{"formula": "single Al adatom on 1.5% biaxially tensile-strained Au(111)", "xc": "r2SCAN+rVV10", "remark": "the adatom is metastable, as it's lower once it enters or rearranges the surface", "energy change when the adatom swaps with a surface atom [eV]": -0.424}
{"formula": "single W adatom on Ga-substituted Cu(100) (Ga in 1/4 of the top layer)", "xc": "r2SCAN+rVV10", "remark": "the adatom is metastable, as it's lower once it enters or rearranges the surface; functionals disagree on its spin; the added element's arrangement is assumed", "energy change when the adatom swaps with a surface atom [eV]": -1.578}